Calculated properties

* amorphous Hf2Si2O5N2, reaction Si-O + NH3 → Si-NH2 + H-O of one molecule with one Si-O bond, at one 1.61 Å bond picked for a low product, with the attacked Si bonded to 3 O and 1 N, and the leaving O to 1 Si and 1 Hf at an angle of 97° to the bond: PBE0-D3(BJ) on r2SCAN+rVV10 geometries (remark: the same calculation in r2SCAN+rVV10 missed its lab check on reaction energies; a learned potential made the glass; other bonds change too; the search is unsure in glasses with a metal) reaction energy (from the free gas and the empty glass, negative if favourable) -0.27 eV
* amorphous mixed oxide of indium, gallium and zinc in the atomic proportions 1:4:1, O atom (bonded to 1 In and 2 Ga; 3.78 Å from the defect) at an O vacancy (charge +2; the missing O was bonded to 3 Ga; nearest metals Ga at 2.4 Å, Ga at 2.8 Å, Ga at 2.9 Å, Ga at 3.2 Å and Ga at 3.3 Å): LAK on r2SCAN geometries (remark: such values missed their lab check; a learned potential made the glass; includes a lasting rearrangement of the glass) quadrupole coupling C_Q of ¹⁷O 4.08 MHz